Computed values

HSE06 predicts that a Si–W defect pair (Si_Hf–W_Hf) in monoclinic hafnium oxide (total magnetization (μB): 1 for q = -1, 2 for q = -2, metastable minimum for q = -1) (remark: may be a broken-symmetry spin state; the host also self-traps holes; such values missed their lab check) has a PL FWHM (0 K, hole capture, initial charge -2) of 0.49 eV. HSE06 predicts that a Ge–H defect pair (Ge_Si–H_i) in 4H-silicon carbide (at the k site of Si, total magnetic moment 1 μ_B for q = 0 and 0 μ_B for q = -1) (remark: one charge is never the lowest (negative U); the pair isn't bound at some charges; such values missed their lab check) has an emission FWHM at 0 K for electron capture in charge state 0 of 0.52 eV. HISS predicts that a Zn–vacancy defect pair (Zn_Ga–Vac_N) in hexagonal gallium nitride (net magnetization 1 μB (q = +1), 0 μB (q = 0)) (remark: one charge is never the lowest (negative U); such values missed their lab check) has an emission FWHM at 0 K for electron capture in charge state +1 of 0.43 eV. HISS predicts that a Bi–C defect pair (Bi_Si–C_i) in diamond cubic silicon (total magnetization (μB): 0 for q = +1, 1 for q = 0, metastable minimum for q = 0) (remark: such values missed their lab check) has an emission FWHM at 0 K for electron capture in charge state +1 of 0.07 eV and a PL FWHM (0 K, hole capture, initial charge 0) of 0.14 eV.